Simulation summary

monoclinic As$_{3}$Ga$_{4}$In$_{2}$P$_{3}$ (Cm) was studied in DFT (PBE), where its mean distance from In to its 4 nearest neighbours equals 2.621 Å and its mean distance from Ga to its 4 nearest neighbours equals 2.441 Å.
Within rev-vdW-DF2, a sheet of tetragonal AsClFe$_{2}$ (P4mm) (2 layers) is found to have a density of states within about 0.2 eV of the Fermi level of 0.511 states/eV per atom, a spin polarisation near the Fermi level of 30.95 % and a largest spin moment on one atom of 2.291 μB.
Within DFT (r2SCAN), a (010) film of MgS$_{3}$Zn$_{2}$ (about 12 Å thick ({110} on the underlying cubic axes)) is found to have an electron affinity of 2.94 eV.
Within PET-OMAD-S+D3(BJ) (machine-learned potential), ScGa2In3N6 (C2/m) is found to have a shear modulus (Hill average) of 103.5 GPa, a Young's modulus (Hill average) of 266.3 GPa, a highest zone-centre vibration of the computed cell of 598.0 cm⁻¹, an energy of mixing from ScInN2 and GaInN2 in the R-3m structure of 13.79 meV/atom, a Poisson's ratio (Hill average) of 0.286 and a longitudinal speed of sound in a polycrystal of 6.717 km/s.
A neutral zirconium-on-hafnium antisite defect in cubic Ba$_{2}$HfO$_{6}$Zr (Fm$\bar{3}$m) (40-atom cell, from the pure elements) was studied in PET-OMat-S (machine-learned potential), where its formation energy equals 0.45 eV.
monoclinic Al$_{2}$GaIn$_{3}$O$_{12}$Zn$_{3}$ (Cm) was studied in MACE-MPA-0 (machine-learned potential), where its shear modulus (Hill average) equals 58.63 GPa, its Young's modulus (Hill average) equals 156.4 GPa, its highest zone-centre vibration of the computed cell equals 619.6 cm⁻¹ and its energy of mixing from InGaZnO4 and InAlZnO4 in the R3m structure equals -2.131 meV/atom.
A neutral Na vacancy (11-fold site) in Na6GeSe (P-6m2) (24-atom cell, from the pure elements) was studied in SevenNet-0 (machine-learned potential), where its formation energy equals 0.30 eV.
P substituting for Ge (site 3 of 5) in Sn3Si3CGe5 (P3m1) (1 in 15) was studied in DFT (PBE), where its density of states within about 0.4 eV of the Fermi level equals 0.183 states/eV per atom.
tetragonal HfO$_{12}$Pb$_{4}$Sn$_{2}$Ti (I4mm) was studied in LAK (remark: doubtful: it includes the strain energy of another functional's geometry), where its formation energy equals -2.27 eV/atom.
tetragonal BW$_{2}$(101) surface (I4/mcm) (9.0 Å film) was studied in DFT (PBEsol), where its work function equals 4.45 eV.
Within DFT (PBEsol), a neutral missing germanium atom in rhombohedral CGeSi$_{2}$ (R3m) (28-atom cell, from the pure elements) is found to have a formation energy of -1.88 eV.
A neutral missing silicon atom (site 3 of 3) in trigonal C$_{3}$Ge$_{2}$Si$_{3}$Sn$_{2}$ (P3m1) (30-atom cell) was studied in PBE+D3(BJ) (remark: doubtful), where its density of states within about 0.4 eV of the Fermi level equals 0.133 states/eV per atom.
monoclinic Ge$_{2}$N$_{8}$SiSn$_{3}$ (Pm) was studied in DFT (PBEsol), where its bulk modulus equals 141 GPa.
Within PBE+D3(BJ), a sheet of HfSSe (P3m1) (1 layer) is found to have a calculated smallest direct gap of 1.603 eV.
Within DFT (PBEsol), tetragonal ordered Hf$_{0.5}$Zr$_{0.5}$N (P4/nmm) is found to have a density of states within about 0.4 eV of the Fermi level of 0.313 states/eV per atom.
A neutral missing magnesium atom in trigonal AgMgY (P31m) (27-atom cell, from the pure elements) was studied in DFT (PBEsol), where its formation energy equals 1.59 eV.